Simulation summary

Crystal	System	Method	Remark	Shortest bond length between an F atom of the adsorbate and an Ta atom of the surface [Å]
WF₆ adsorbed on bare θ-TaN(0001), ending in Ta	coverage 1.12 per nm², intact	vdW-DF2	the surface is metastable, as it has a lower form; at best metastable, as a reacted form is lower in r2SCAN+rVV10	2.09